DFT results

According to SCAN, VMoSi2 (space group Pmmm) has a density of states within about 0.2 eV of the Fermi level of 0.644 states/eV per atom and a mean Fermi velocity of 5.109 10⁵ m/s. According to DFT-LDA, LiSbS2 (space group Pmmm) has a density of states within about 0.2 eV of the Fermi level of 0.461 states/eV per atom and a mean Fermi velocity of 4.760 10⁵ m/s. According to SCAN, NbMo2CrN4 (space group P2/m) (+2.25% [100] uniaxial strain) has a density of states within about 0.2 eV of the Fermi level of 0.520 states/eV per atom and a largest spin moment on one atom of 0.000 μB. At the DFT (PBEsol) level, HfRhGe (space group P-62m) (ε_biax = +3% in the (10-10) plane, all other strains zero) shows a density of states within about 0.2 eV of the Fermi level of 0.644 states/eV per atom, an energy relative to the unstrained cell of 36.21 meV/atom and a mean in-plane stress, positive in tension of 11.36 GPa. At the DFT (PBEsol) level, Ti2SiGe (space group Pmma) (+4.5% biaxial strain in the (100) plane) shows a density of states within about 0.2 eV of the Fermi level of 0.420 states/eV per atom, an energy relative to the unstrained cell of 20.66 meV/atom and a mean in-plane stress, positive in tension of 5.072 GPa. According to r2SCAN meta-GGA, HfMoN2 (space group P4/mmm) (on the lattice of HfZrN2) has a density of states within about 0.2 eV of the Fermi level of 0.716 states/eV per atom and a mean Fermi velocity of 4.283 10⁵ m/s. According to MS2, CoPdGe (space group P4/nmm) has a density of states within about 0.2 eV of the Fermi level of 0.328 states/eV per atom, a spin polarisation near the Fermi level of -48.30 % and a largest spin moment on one atom of 1.023 μB. According to PBE+D3(BJ), TaMoS2Se2 (space group P3m1) (-1.5% (0001) biaxial strain) has a density of states within about 0.2 eV of the Fermi level of 0.436 states/eV per atom, an energy relative to the unstrained cell of 6.917 meV/atom and a mean in-plane stress, positive in tension of -3.748 GPa. According to DFT (PBE), HgSiN2 (space group P3m1) (at 5 GPa) (remark: doubtful) has a density of states within about 0.2 eV of the Fermi level of 0.081 states/eV per atom. At the DFT (PBE) level, LaSbTe (space group P4/nmm) (remark: doubtful) shows a density of states within about 0.2 eV of the Fermi level of 0.220 states/eV per atom. At the DFT (PBE) level, ordered Zr0.25Ti0.75N (space group Cmmm) (-0.8% (001) biaxial strain) shows a density of states within about 0.2 eV of the Fermi level of 0.418 states/eV per atom, an energy relative to the unstrained cell of 2.321 meV/atom and a mean in-plane stress, positive in tension of -4.467 GPa. At the DFT (PBEsol) level, NaPd4Sb2 (space group R-3m) shows a density of states within about 0.2 eV of the Fermi level of 0.500 states/eV per atom. According to DFT (PBEsol), Ti4Co5Ni (space group P4/mmm) (remark: doubtful) has a density of states within about 0.2 eV of the Fermi level of 1.143 states/eV per atom and a largest spin moment on one atom of 0.957 μB. At the r2SCAN meta-GGA level, NaBaIn2GaP4 (space group P-42m) (remark: doubtful) shows a density of states within about 0.2 eV of the Fermi level of 0.026 states/eV per atom. At the DFT (PBE) level, B2 MgAu (space group Pm-3m) shows a density of states within about 0.2 eV of the Fermi level of 0.281 states/eV per atom and a mean Fermi velocity of 13.61 10⁵ m/s. According to DFT (PBEsol), Ti4AlC2Sn (space group P-6m2) has a density of states within about 0.2 eV of the Fermi level of 0.351 states/eV per atom.